DFT results

r²SCAN+rVV10 predicts that the Na2SO3(01-11) surface [P-3] has a surface energy of 0.59 J/m^2.
r2SCAN meta-GGA predicts that Li2CrTi9N12 [Cmmm] has a bulk modulus B of 256 GPa.
In the lab, AuKO2 (Pmmm) shows a density of 7.06 g/cm³ (X-ray powder diffraction). r2SCAN meta-GGA gives AuKO2 [Cmce] a D_calc of 6.75 g/cm^3, a formation energy with respect to competing phases of -122 meV per atom and an energy of cohesion of 3.41 eV per atom.
r2SCAN meta-GGA predicts that zinc-blende CdTe [F-43m] has a calculated Kane energy parameter of the lowest vertical band-to-band transition of 12.53 eV.
DD-r²SCANH with spin-orbit coupling predicts that Al4GaP5 [R3m] has a DD-r²SCANH direct–fundamental gap difference Eg,dir − Eg of 0.31 eV.
HSE06 hybrid DFT predicts that NdTlS2 [R-3m] (remark: 4f levels left out) has a calculated Eg^dir of 3.01 eV and a calculated Eg^SOC of 2.16 eV.
Boltzmann equation in PET-MAD, on a structure that the potential relaxed and DFT didn't predicts that WAl4Sc2O12 [R-3] (temperature: 300) has an average κL at 300 K (MLIP, BTE) of 10.15 W/(m·K), a BTE-calculated κ_latt in the direction of easiest heat flow at 300 K (ML interatomic potential) of 10.31 W/(m·K), a smallest principal value of the MLIP-based BTE lattice thermal conductivity tensor at 300 K of 9.83 W/(m·K), a ratio of largest to smallest principal lattice thermal conductivity at 300 K from the phonon Boltzmann equation with a machine-learnt potential of 1.05, a directionally averaged lattice thermal conductivity κL of the isotopically pure crystal at 300 K from the phonon BTE with an ML potential of 10.18 W/(m·K) and a MLIP-predicted mean relative line width of the phonon modes at 300 K from the Peierls-Boltzmann equation of 1.28 %.
r²SCAN+D4 predicts that the V6TiO17(001) surface [C2/m] has a valence band maximum below the vacuum level of 9.47 eV.
r2SCAN meta-GGA gives ScAl2V8(BO3)11 [R32] a rigidity modulus of 93 GPa and a tensile modulus of 243 GPa.
r²SCAN+rVV10 gives MoBeN2 [P6_3mc] an enthalpy of formation of -0.97 eV per atom.
DD-r²SCANH with spin-orbit coupling predicts that tetragonal scheelite VBiO4 has a calculated energy band gap of 3.34 eV.
HSE06 hybrid DFT predicts that HfLiNaCs2O4 [P-1] has a calculated energy band gap of 4.53 eV.
the Boltzmann equation for a metal (on r²SCAN's electron-phonon coupling, with PBEsol's spin-orbit correction) predicts that HfScB4 [Pmma] (spin-orbit: if heavy) has a phonon contribution to the electrical resistivity at 300 K at the r2SCAN level, with any spin-orbit coupling (SOC) correction included of 10.49 μΩ-cm, a phonon-limited resistivity along the most conductive direction at 300 K of 9.01 μΩ-cm, a maximum-to-minimum directional resistivity ratio of 1.30, an electron MFP at 300 K (r²SCAN, incl. SOC correction if any) of 17.0 nm, an electron Drude lifetime τD at T = 300 K from r2SCAN, with spin–orbit correction if any of 23.6 fs and a 300 K resistivity of 8-nm-wide square nanowires from r2SCAN, corrected for spin-orbit interaction where applicable of 20.9 μΩ-cm.
r²SCAN, intrinsic part, bands filled at 300 K predicts that Nb7BaO9 [P4/mmm] has a r²SCAN intrinsic SHC for a spin current polarized along its flow direction of 17 ħ/e S/cm and a r2SCAN SHC of -44 ħ/e S/cm.
r2SCAN meta-GGA gives Al4Ga3Zn [P4/mmm] a current spin polarisation (positive for majority spin) of 0.00 %, an ωp,min over all directions of 11.57 eV, a largest plasma energy ħω_p along any direction of 12.04 eV, a ρλ product of 5.7 10⁻¹⁶ Ω m², a best-axis ρλ product of 5.6 10⁻¹⁶ Ω m² and a (ρλ)_max (worst axis) of 5.9 10⁻¹⁶ Ω m².
r2SCAN meta-GGA predicts that In3Cu2Pt3 [Cmcm] has a volume per atom of 16.7 A^3/atom.